* K2CdSnCl6 [R3]: GGA-PBEsol elastic stiffness c13 23.54 GPa, elastic stiffness c33 28.27 GPa, elastic stiffness c44 10.09 GPa, VRH Poisson's ratio 0.372, longitudinal wave speed c_L in a polycrystal 3.603 km/s, speed of sound (shear waves, polycrystal) 1.629 km/s
* TbYIn2Al4 [P4/mmm]: r²SCAN elastic stiffness c13 31.60 GPa, elastic stiffness c33 145.7 GPa, elastic stiffness c44 59.23 GPa, largest local magnetic moment (spin contribution) 6.070 μ_B, VRH Poisson's ratio 0.181, longitudinal wave speed c_L in a polycrystal 5.068 km/s
* ScNi2Zn [P4/mmm]: LDA elastic stiffness c13 132.9 GPa, elastic stiffness c33 235.3 GPa, elastic stiffness c44 72.04 GPa, VRH Poisson's ratio 0.360
* CsBiS2 [R3m]: r²SCAN elastic stiffness c13 24.77 GPa, elastic stiffness c33 77.20 GPa, elastic stiffness c44 20.70 GPa, VRH Poisson's ratio 0.275, longitudinal wave speed c_L in a polycrystal 3.533 km/s, speed of sound (shear waves, polycrystal) 1.968 km/s
* Be4HgTe5 [I-4m2]: GGA-PBEsol elastic stiffness c13 41.37 GPa, elastic stiffness c33 90.15 GPa, elastic stiffness c44 39.14 GPa, median optical transition energy 4.721 eV, VRH Poisson's ratio 0.262, longitudinal wave speed c_L in a polycrystal 4.057 km/s
* CrRh2 [I4/mmm]: HSE06 elastic stiffness c13 181.5 GPa, elastic stiffness c33 472.5 GPa, elastic stiffness c44 164.7 GPa, VRH Poisson's ratio 0.281, longitudinal wave speed c_L in a polycrystal 6.601 km/s, speed of sound (shear waves, polycrystal) 3.646 km/s
* CdAlPTe [R3m]: r²SCAN elastic stiffness c13 35.84 GPa, elastic stiffness c33 128.2 GPa, elastic stiffness c44 22.53 GPa, VRH Poisson's ratio 0.298, longitudinal wave speed c_L in a polycrystal 4.567 km/s, speed of sound (shear waves, polycrystal) 2.451 km/s
* GaAl4BP6 [P3m1]: r²SCAN elastic stiffness c13 48.48 GPa, elastic stiffness c33 209.8 GPa, elastic stiffness c44 50.69 GPa, VRH Poisson's ratio 0.257, theoretical Vickers hardness (H_v, empirical model) 8.375 GPa, longitudinal wave speed c_L in a polycrystal 7.888 km/s
* VCuSn2 [P4/mmm]: optB88-vdW (remark: not the ground state; doubtful) elastic stiffness c13 85.62 GPa, elastic stiffness c33 153.8 GPa, elastic stiffness c44 19.17 GPa, VRH Poisson's ratio 0.402, longitudinal wave speed c_L in a polycrystal 3.978 km/s, speed of sound (shear waves, polycrystal) 1.610 km/s
* Sr2NiO3Cl [P4/nmm]: GGA-PBEsol elastic stiffness c13 39.34 GPa, elastic stiffness c33 56.55 GPa, elastic stiffness c44 40.66 GPa, largest local magnetic moment (spin contribution) 0.625 μ_B, VRH Poisson's ratio 0.230, longitudinal wave speed c_L in a polycrystal 4.889 km/s
* Ba2CaTe3 [P-3m1]: r²SCAN elastic stiffness c13 24.17 GPa, elastic stiffness c33 53.72 GPa, elastic stiffness c44 26.62 GPa, VRH Poisson's ratio 0.255, longitudinal wave speed c_L in a polycrystal 3.513 km/s, speed of sound (shear waves, polycrystal) 2.015 km/s
* GaAl3P3As [R3m], lattice parameters set to GaAl3P3Sb values: HSE06 elastic stiffness c13 25.43 GPa, elastic stiffness c33 145.8 GPa, elastic stiffness c44 43.76 GPa, VRH Poisson's ratio 0.201, longitudinal wave speed c_L in a polycrystal 6.649 km/s, speed of sound (shear waves, polycrystal) 4.066 km/s
* YRu [P63/mmc]: HSE06 elastic stiffness c13 69.77 GPa, elastic stiffness c33 290.3 GPa, elastic stiffness c44 29.67 GPa, VRH Poisson's ratio 0.328, longitudinal wave speed c_L in a polycrystal 4.868 km/s, speed of sound (shear waves, polycrystal) 2.462 km/s
* MgSnC2N4 [R-3m]: r²SCAN elastic stiffness c13 71.95 GPa, elastic stiffness c33 264.3 GPa, elastic stiffness c44 12.03 GPa, VRH Poisson's ratio 0.385, longitudinal wave speed c_L in a polycrystal 5.472 km/s, speed of sound (shear waves, polycrystal) 2.368 km/s
* Li2SiTeO6 [R3]: r²SCAN elastic stiffness c13 14.29 GPa, elastic stiffness c33 119.0 GPa, elastic stiffness c44 14.23 GPa, VRH Poisson's ratio 0.298
* Mo2V2S3Te5 [P3m1]: rVV10 elastic stiffness c13 15.41 GPa, elastic stiffness c33 54.51 GPa, elastic stiffness c44 11.95 GPa, largest local magnetic moment (spin contribution) 0.863 μ_B, VRH Poisson's ratio 0.273